DFT results

When Al substituting for Ni in Ni2PdPtSi2 in No. 99 (1 in 8) is calculated with PBEsol, the near-Fermi-level density of states (DOS, window half-width ≈ 0.4 eV) is 0.358 states/eV per atom.
When Hf3InP in No. 63 is calculated with PBEsol, the calculated band gap is 0.00 eV.
When Au substituting for Ga in wurtzite GaN in No. 186 (1 in 18) is calculated with r2SCAN, the lattice parameter a is 3.206 Å, the lattice parameter c is 5.211 Å, the ⟨d⟩ from the doped site to its 4 NNs is 2.174 Å and the change in cell volume per atom is 1.960 %.
We ran SCAN+rVV10 on GeNi2 in No. 189 and found that its near-Fermi-level density of states (DOS, window half-width ≈ 0.4 eV) is 0.453 states/eV per atom.
When a neutral H interstitial defect in Li2MnO6Te in No. 5 (30-atom cell) is calculated with PBEsol (remark: doubtful: the moment doesn't fit the electron count, so bands are partly filled on this k-mesh), the net spin magnetization integrated over the cell is 9.828 μB and the maximum atom-resolved spin moment is 3.161 μB.
We ran PBEsol on F2OPu2S in No. 115 and found that its density is 9.374 g/cc, its average nearest-neighbor distance is 2.535 Å, its avg. distance from O to its 4 NNs is 2.510 Å and its avg. distance from S to its 4 NNs is 2.510 Å.
When Ga substituting for Si (next to 6 Pt and 3 Ti) in Pt4Si4Ti3 in No. 12 (1 in 12) is calculated with HSE06, the ΔE_sub is 0.57 eV.
We ran r2SCAN on CdHg3S8Sn4 in No. 164 and found that its formation energy per atom is -0.32 eV atom⁻¹.
We ran r2SCAN+D3(BJ)-ATM on a neutral native S interstitial in BaCuLaS2Se in No. 63 (36-atom cell, from the pure elements) and found that its E_f is 0.47 eV.
When a (11-20)-oriented surface of O6SbTeTl in No. 149 (10.6 Å film) is calculated with EV93, the calculated minimum direct band gap is 2.385 eV.
When Sb2Se3Sn4Te5 in No. 1 is calculated with SevenNet-0 (machine-learned potential) (remark: doubtful: it relaxed to a cell whose proportions differ from the given one's by over 8%), the v_t (polycrystal) is 1.014 km/s and the elastic Debye temperature θ_D is 104.6 K.
We ran WC on a neutral Au vacancy (site 3 of 3) in Mg2Sc2Au3Zn in P-4m2 (32-atom cell) and found that its near-Fermi-level density of states (DOS, window half-width ≈ 0.4 eV) is 0.546 states/eV per atom.